Simulation summary

DFT-HSE06 run on Ru₂LaSb₂, (101) thin film, thickness t ≈ 8 Å (ordered-cell indices), Bi substitution at the outermost Sb sites finished: calculated band gap = 0.00 eV
DFT (LDA) run on Pt₄Rh₃ in #69 finished: calculated band gap = 0.00 eV